Within PBE0-D3(BJ), the gas-phase reaction SbH3 → SbH + H2 (remark: not checked against measurements) is found to have a molar enthalpy of reaction, Δ_rH_m, at 298 K of 108.2 kJ/mol and a ΔS_rxn at 298 K and 1 bar of 109 J/(mol K).
GaN (wurtzite), Y content 8.33% of cation sites ((0001) film, -3% biaxial strain, Ga44Y4N48 SQS cell, homogeneous polarization switching via the h-BN-like structure) was studied in r²SCAN+rVV10 (remark: not checked against measurements), where its ferroelectric switching barrier equals 620.4 meV per formula unit and its ΔE(reversed − initial), same dopant site occupancy equals 0.3 meV per formula unit.